Simulation summary

amorphous In-Ga-Zn oxide (In:Ga:Zn = 2:1:3), In atom (neighbours O at 2.07, 2.14, 2.14, 2.20, 2.23 and 2.62 Å; nearest metal Zn at 2.86 Å; 2.53 Å from the defect) at interstitial H (charge +1; as a hydroxyl; nearest metals Zn at 2.4 Å, In at 2.5 Å, Zn at 2.7 Å, In at 2.7 Å and Ga at 3.0 Å)
functional: HSE06 on r2SCAN geometries
remark: such values missed their lab check, which had only other elements; a learned potential made the glass; includes a lasting rearrangement of the glass
quadrupole coupling C_Q of ¹¹⁵In: -203 MHz
field-gradient asymmetry η: 0.44

antipolar Pbca-ZrO₂ with 6.25% of the host cations replaced by lanthanum and 6.25% by niobium, +2% biaxial strain relative to the polar phase's (001) plane, lowest-energy orientation for this phase, one Zr₂₈La₂Nb₂O₆₄ SQS cell
functional: r2SCAN+rVV10
volume per cation site: 34.95 Å³
mean in-plane stress (positive if tensile): 7.3 GPa

the gas-phase dissociative ionization e⁻ + Nb(tBu)Cl4 → NbCl4⁺ + tBu + 2 e⁻
functional: ωB97M-V//ωB97X-D3(BJ)
remark: not checked against measurements
thermochemical threshold energy at 0 K: 9.04 eV

interstitial O near the interface of HfO2/SiO2 on Si(001), 2.7 Å into the amorphous SiO2 from interface 2, the first interface of SiO2 with HfO2, bonded to 2 Si at charge -1, bonded to 2 Si at charge -2, Fermi level at the VBM of Si, against O2 molecules
functional: r2SCAN
remark: one site in one model; its rebonding leaves an atom further out short of a bond; not converged with the cell's size; not checked against measurements
formation energy (charge -1): -3.35 eV
formation energy (charge -2): -2.68 eV

otherwise H-passivated Ge(001)-2×1 surface, reaction In(CH3)3(g) → In(CH3)2* + CH3* (dissociative adsorption) at the two atoms of one dimer (bare Ge and bare Ge), 2.56 nm² surface cell
functional: r2SCAN+rVV10
length of the new In-Ge bond in the product: 2.62 Å
length of the new C-Ge bond in the product: 1.97 Å

bare (110) face of InP, reaction NH3(g) → NH2* + H* (dissociative adsorption; NH2 goes to the In atom and H to the P atom) at two bonded surface atoms (bare In and bare P), 1.47 nm² supercell
functional: transition-state theory on rev-vdW-DF2//r2SCAN+rVV10
remark: r2SCAN+rVV10 missed its lab check on barriers
log10 of the rate of crossing the barrier in s⁻¹ (from the gas at 1 Torr, per free site, 400 °C): -2.9
log10 of the rate of crossing the barrier in s⁻¹ (from the gas at 1 Torr, per free site, 550 °C): -1.9
log10 of the rate of crossing the barrier in s⁻¹ (from the gas at 1 Torr, per free site, 700 °C): -1.2
log10 of the rate constant of crossing the barrier in s⁻¹ (from the adsorbed state, 400 °C): -0.5
log10 of the rate constant of crossing the barrier in s⁻¹ (from the adsorbed state, 550 °C): 1.9
log10 of the rate constant of crossing the barrier in s⁻¹ (from the adsorbed state, 700 °C): 3.5

In-Zn-O in the amorphous phase (In:Zn at. ratio 2:1), Zn atom (bonded to 4 O; 2.42 Å from the defect) at interstitial H (charge +1; as a hydroxyl; nearest metals Zn at 2.4 Å, In at 2.6 Å, Zn at 2.8 Å, In at 2.9 Å and In at 2.9 Å)
functional: r2SCAN
remark: such values missed their lab check; a learned potential made the glass
quadrupole coupling C_Q of ⁶⁷Zn: 21.6 MHz
field-gradient asymmetry η: 0.59

gaseous SiH(NEt2), name: (diethylamido)hydridosilicon
functional: binary-encounter-Bethe (BEB) theory on G0W0 levels//ωB97X-D3(BJ)
remark: this method missed its lab check
peak total electron-impact ionization cross section: 18.2 Å²

surface reaction RuCl₂(CO)₃_ads → RuCl₂(CO)₂_ads + CO_ads on Ru(0001) with an Al precoverage of 13.8 × 10¹⁴ atoms/cm², surface cell area 1.02 nm²
functional: harmonic transition-state theory on optB88-vdW//rev-vdW-DF2
remark: the same calculation in rev-vdW-DF2 missed its lab check on clean surfaces' barriers; the surface itself rearranges; only an estimate, as no saddle converged; may be too fast, as any rise to the separated fragments isn't counted
log10 of the reaction probability per collision from the gas (300 °C): 0.0

gaseous InMe2(iPr-amd), name: (N,N'-diisopropylacetamidinato)dimethylindium
functional: G0W0@ωB97X-D3(BJ)//ωB97X-D3(BJ)
remark: not checked against measurements
binding energy of occupied level 14 (counted from the highest, with levels of like energy grouped): 14.3 eV
binding energy of occupied level 15 (counted from the highest, with levels of like energy grouped): 14.6 eV
binding energy of occupied level 16 (counted from the highest, with levels of like energy grouped): 15.2 eV
binding energy of occupied level 17 (counted from the highest, with levels of like energy grouped): 16.0 eV
binding energy of occupied level 18 (counted from the highest, with levels of like energy grouped): 16.7 eV
binding energy of occupied level 19 (counted from the highest, with levels of like energy grouped): 17.3 eV

clean Mo(110), band of the antisymmetric deformation of CH3 bonded to Si (2 modes per cell) at the reacting site before the step Cl* + SiMe3* → SiMe3Cl (earlier: SiMe3Cl dissociates at its bond to Cl), cell area 1.1 nm²
functional: rev-vdW-DF2
remark: not checked against measurements
infrared intensity (per cell, field normal to the surface): 0.6 km/mol

tantalum nitride TaN (space group P6̄m2, no. 187), decohesion at a (101̄0) layer of rhenium atoms substituting for tantalum, WC-type structure, 2.95 Re per nm² or 1 per 4 primitive cells of the plane, charge-neutral cell, cleaved between atomic planes 1.70 Å apart into N- and Ta-terminated sides, with Re on the relaxed Ta-terminated side
functional: r2SCAN
remark: r2SCAN probably overstates the clean faces' magnetism
Bader charge of Re: 0.54 e
shortest Re-N distance: 2.124 Å
height of Re above the outermost host atom: -0.56 Å
magnetic moment of Re: 0.26 μB

monoclinic ZrO₂ (space group P2₁/c, no. 14), point defect Pt_Zr, charge +1, spin 1/2, about C1 symmetry, nucleus: O with 1 Pt at 1.93 Å and 2 Zr at 2.34 to 2.38 Å, with the most spin
functional: r2SCAN on HSE06 geometries
remark: in a test radical the isotropic part was over 25% off the all-electron value
isotropic ¹⁷O hyperfine coupling a: -63.3 MHz
axial ¹⁷O hyperfine coupling b (A∥ = a + 2b): -75.3 MHz

KTaO₃ (perovskite, 8 f.u. cell, 4 Nb in place of Ta), single SQS cell, no applied stress, space group Cc, pseudocubic a ≤ b ≤ c, one domain, 0 K, clamped lattice
functional: PBEsol
remark: the same calculation in r2SCAN+rVV10 missed its lab check; seems to include a switch that may be irreversible; the cell is polar, so this may be a frozen ferroelectric's response; the soft mode is very sensitive to the pseudopotentials
permittivity between fields of ±1 MV/cm (along a): 230
polarization induced by 1 MV/cm (along a, in the stiffer sense): 6.25 μC/cm²
energy density stored at 1 MV/cm (along a, in the stiffer sense): 2.75 J/cm³
polarization induced by 1 MV/cm (along a, in the softer sense): 34.33 μC/cm²
energy density stored at 1 MV/cm (along a, in the softer sense): 2.89 J/cm³

surface reaction SiI₂N(CH₃)₂_ads → SiIN(CH₃)₂_ads + I_ads on tetragonal MoSi₂(110) terminated by both Mo and Si atoms
functional: r2SCAN+rVV10//rev-vdW-DF2
remark: the same calculation in rev-vdW-DF2 missed its lab check; an adsorbate has partly split; no saddle was found on the path
energy of the proposed path's top above the adsorbed reactant: 0.00 eV

beta-Si₃N₄, point defect K_Si, 1×10²⁰ cm⁻³ defects in the -3 charge state, K displaced on relaxation into an interstitial–vacancy-like pair, without phonon–carrier scattering
functional: r2SCAN + T-matrix and Boltzmann transport
remark: this method missed its lab check on dopants that give free carriers; the defect's scattering is probably a little low; this method makes the pure crystal's conductivity far too high; rough, as a distortion around the defect is nearly unstable
lattice thermal conductivity at 300 K (perpendicular to c): 63.5 W/(m K)
lattice thermal conductivity at 300 K (along c): 105 W/(m K)

In-Zn-O in the amorphous phase (In:Zn at. ratio 5:1), O atom (neighbours Zn at 1.86 Å (which has 4 O), Zn at 2.01 Å (5 O), In at 2.12 Å (5 O), In at 2.27 Å (5 O); 2.72 Å from the defect) at an O vacancy (charge 0; the missing O was bonded to 2 In and 2 Zn; nearest metals In at 1.6 Å, Zn at 1.9 Å, In at 2.2 Å, Zn at 2.7 Å and In at 3.8 Å)
functional: r2SCAN ΔSCF
remark: not checked against measurements; a learned potential made the glass; it may ionize in a larger cell
core-level O 1s binding-energy shift (relative to its element's mean in the defect-free film): 0.40 eV

the reaction CH3N(CH2)CHC(CH2)O* → CH3N(CH)CHC(CH2)O* + H* on Ni/Si-terminated NiSi(010) (axes b < a < c)
functional: harmonic transition-state theory on RPBE//rev-vdW-DF2
log10 of the forward rate constant in s⁻¹ (200 °C): 1.2
log10 of the forward rate constant in s⁻¹ (300 °C): 3.4
log10 of the forward rate constant in s⁻¹ (400 °C): 4.9
log10 of the backward rate constant in s⁻¹ (300 °C, per site at unit coverages): 4.4

TiN (space group Fm-3m), Rh migration by the vacancy mechanism, on N's site, paired with a vacancy of N
functional: PBEsol on r2SCAN geometries
remark: not checked against measurements
solute-vacancy binding energy (positive if they attract): 0.05 eV

zirconium carbide ZrC (space group Fm3̄m, no. 225), vacancy-mediated Re diffusion, Zr-site substitutional–vacancy pair, vacancy also on the Zr site
functional: optB86b-vdW on r2SCAN geometries
remark: not checked against measurements; a lower path may be missing; activation energies built on it missed their lab check
migration barrier (in all three dimensions): 5.29 eV
top of the highest hop in which the guest moves (above the lowest guest-vacancy pair): 5.00 eV

reaction Si3H8* → SiH3SiH2* + SiH3* on Si-terminated PtSi(011) (axes b < a < c) precovered with 5.1 F per nm², surface cell area 1.58 nm²
functional: r2SCAN+rVV10//rev-vdW-DF2
remark: the same calculation in rev-vdW-DF2 missed its lab check on clean surfaces' barriers; it may split as it lands; the barrier may be too high, as the path starts above the reactants' lowest state; the surface itself rearranges; the layer rearranges into a higher form than its reference, and a lower one may exist
activation barrier from the adsorbed reactant: 3.78 eV

surface-hydroxylated anatase TiO₂(001) (4.7 OH_t/nm²), surface Ti atom (bonded to 5 O, and to Cl of the adsorbate; 1.6 Å below the adsorbate-free surface's top heavy atom; one of 2 alike) beside intact adsorbed Si(nPr)Cl3, adsorption density 0.78 nm⁻²
functional: PBEsol ΔSCF on r2SCAN+rVV10 geometries
remark: its lab check passed, but had no case like this; the real surface's full reconstruction is left out; its calibration, in a metal, may not carry over; less sure for a transition metal in a compound
core-level Ti 2p3/2 binding energy (from the vacuum level of the adsorbate-free surface, calibrated to one measured line): 462.97 eV

zincblende GaAs (space group F4̄3m, no. 216), Si_As–V_As pair, net spin moment: 0 μB for charge +2, 1 μB for charge +1
functional: HSE06
remark: one charge is never the lowest (negative U); such values missed their lab check
relaxation energy (charge +2, from the geometry of charge +1): 0.56 eV
Huang Rhys factor (charge +2, from the geometry of charge +1): 44
effective phonon energy (charge +2, along the +2/+1 configuration coordinate): 13 meV
relaxation energy (charge +1, from the geometry of charge +2): 0.35 eV
Huang Rhys factor (charge +1, from the geometry of charge +2): 30
effective phonon energy (charge +1, along the +2/+1 configuration coordinate): 11 meV

dehydrated amorphous SiO₂ surface exposing strained silicon atoms and bearing 1.4 free OH groups per square nanometer, C atom (bonded to 3 H and O; C-O 1.48 Å) of intact adsorbed SiPh(OMe)3, adsorption density 0.69 nm⁻²
functional: PBEsol ΔSCF on r2SCAN+rVV10 geometries
remark: not checked against measurements; one small patch, and a learned potential made the glass; the surface is metastable, as it has a lower form; at best metastable, as a reacted form is lower
core-level C 1s binding-energy shift (relative to C bonded to 3 H and O in gaseous SiPh(OMe)3, 1.42 Å from its heavy neighbour): 0.72 eV

SiOₓ (amorphous, x = 1.75, cell formula Si₄₀O₇₀), reaction Si-Si + HBr → Si-Br + H-Si of one molecule with one Si-Si bond, scission of a representative 2.38 Å Si–Si bond, attacked end attached to 3 O and 1 Si, leaving end to 3 O and 1 Si at 107°, 108° and 118° relative to the scissile bond
functional: r2SCAN+rVV10
remark: not checked against measurements; the glass is a bond-switching model
energy of the molecule beside the bond before it reacts (relative to the free gas and the empty glass): 0.09 eV

monoclinic HfO2 (space group P21/c), interstitial W, charge 0, atom: O with 3 Hf at 2.13 to 2.17 Å and 1 W at 2.17 Å, 2.2 Å from the defect
functional: HSE06 ΔSCF on r2SCAN geometries
remark: such values missed their lab check; the ground state's spin is unsure
core-level O 1s binding-energy shift (relative to the same site in the perfect crystal): 0.50 eV
core-level O 1s binding-energy shift (relative to the mean over O's sites in the perfect crystal): 0.24 eV

clean CoSi₂(111) surface with Si–Co–Si trilayer termination, surface Co atom (bonded to 7 Si, and to Br of the adsorbate; 0.5 Å below the adsorbate-free surface's top heavy atom; one of 2 alike) beside intact adsorbed TiBr4, adsorption density 0.91 nm⁻²
functional: r2SCAN on r2SCAN+rVV10 geometries
remark: partly dissociated, with a bond stretched by over 18%; at best metastable, as a reacted form is lower
Bader charge of Co (ground state): -0.83 e
Bader charge of Co (with the core hole, counting its charge): -0.57 e

F-covered Si₀.₅Ge₀.₅(100) surface (2×1, 1 F on each dimer atom), etch step F2(g) → F (on a further Si and a further Ge) + F (on a further Si), with the surface's Si-Ge parted (the first reaction of F2 near the Si-Ge dimer bond of (*GeF)(*Si)2SiF), near the site: one Ge that starts bonded to F at 1.75, Si at 2.40, Si at 2.47 and Ge at 2.44 Å, 1.22 nm² cell
functional: rev-vdW-DF2//r2SCAN+rVV10
remark: not checked against measurements; one random arrangement of the alloy
adsorption energy before reaction (negative if bound): -0.16 eV
reaction energy (from the separated reactants to the product): -5.40 eV

ordered inverse spinel Zn₂SnO₄ (space group P4₁22, no. 91), point defect Pd_Sn
functional: r2SCAN
distance from the Pd atom to its nearest neighbour, O (charge +1): 1.99 Å
displacement of the Pd atom from the lattice site (charge +1): 0.06 Å
distance from the Pd atom to its nearest neighbour, O (charge 0): 2.01 Å
displacement of the Pd atom from the lattice site (charge 0): 0.06 Å
distance from the Pd atom to its nearest neighbour, O (charge -1): 2.03 Å
displacement of the Pd atom from the lattice site (charge -1): 0.03 Å

amorphous In-Ga-Zn oxide (In:Ga:Zn = 3:2:1), Ga atom (bonded to 4 O at 1.82 to 1.89 Å) (the lower in coupling of 2 such), defect-free, quenched sample 7
functional: r2SCAN with semicore states
remark: such values missed their lab check; a learned potential made the glass
quadrupole coupling C_Q of ⁷¹Ga: 15.6 MHz

titanium silicide TiSi₂ (space group Cmcm, no. 63), point defect Pᵢ, P pushes one Si aside and takes its lattice position, P2 atmosphere at 1 bar, barring compound formation
functional: r2SCAN+rVV10 on rescaled r2SCAN geometries
remark: not checked against measurements; the lowest interstitial has a host atom off its site, which may take a high barrier to reach; in the undisturbed crystal it would dissolve less, bind to vacancies more strongly and perhaps move faster
log10 of the solubility in P atoms per host atom (100 °C): -50.3
log10 of the solubility in P atoms per host atom (400 °C): -29.9
log10 of the solubility in P atoms per host atom (800 °C): -20.3

magnesium cadmium telluride Mg₃CdTe₄ (space group P4̄3m, no. 215), point defect Se_Te, alloy with an ordered atomic arrangement
functional: r2SCAN+rVV10
Bader charge of the Se atom (defect charge 0): -1.46 e